Simulation summary

Q: What does HSE06@PBE give for cubic cesium chloride (CsCl) (space group Pm3̄m, #221) (-3% biaxial strain parallel to (110))?
A: The calculated energy band gap is 6.37 eV.
In experiments on unstrained CsCl (Pm-3m), the band gap is 8.2 eV.

Q: What does SevenNet-l3i5 (machine-learned potential) give for hexagonal intermetallic LaRu₃Pb₂ (space group P6/mmm, #191)?
A: The modulus of rigidity (Hill average) is 26.66 GPa, the isotropic Young's modulus in the Voigt–Reuss–Hill (VRH) scheme is 74.76 GPa, the C11 is 151.3 GPa, the C12 is 115.0 GPa, the C13 is 107.0 GPa and the C33 is 184.8 GPa.

Q: What does PBEsol give for tetragonal intermetallic CoZn₃ (space group P4₂/mnm, #136)?
A: The calculated energy band gap is 0.00 eV.

Task: estimate the PET-OMat-S (machine-learned potential) result for cubic yttrium vanadium oxide (YVO₃) (space group Pm3̄m, #221).
Answer: modulus of rigidity (Hill average) 58.52 GPa, isotropic Young's modulus in the Voigt–Reuss–Hill (VRH) scheme 157.6 GPa, C11 270.0 GPa, C12 122.0 GPa and C44 49.97 GPa